Computed values

1. reaction TiI4* + Si* → TiI3* + SiI* on Si-terminated TiSi(210) (axes b < c < a): harmonic transition-state theory on optB88-vdW//rev-vdW-DF2 (remark: the same calculation in rev-vdW-DF2 missed its lab check on barriers) log10 of the forward rate constant in s⁻¹ (200 °C, per site at unit coverages) 9.9, log10 of the forward rate constant in s⁻¹ (300 °C, per site at unit coverages) 10.3, log10 of the forward rate constant in s⁻¹ (400 °C, per site at unit coverages) 10.6, log10 of the backward rate constant in s⁻¹ (300 °C, per site at unit coverages) 10.2